1. LaMg₉Ga₃ (No. 12): r²SCAN stiffness matrix element C44 41.8 GPa, stiffness matrix element C55 26.3 GPa, stiffness matrix element C66 28.1 GPa, stiffness matrix element C15 0.3 GPa, stiffness matrix element C25 -4.8 GPa, stiffness matrix element C35 2.0 GPa
2. Y2IrCu3Ga4 (P-4m2): r²SCAN product of resistivity and electron mean free path along the least favourable axis 32.9 ×10⁻¹⁶ Ω m²
3. BaCo₂P₂ (No. 154): r²SCAN calculated Eg^dir 0.27 eV
4. La₃Ni₂PtZn₃ (No. 189): r²SCAN calculated Eg (with SOC) 0.00 eV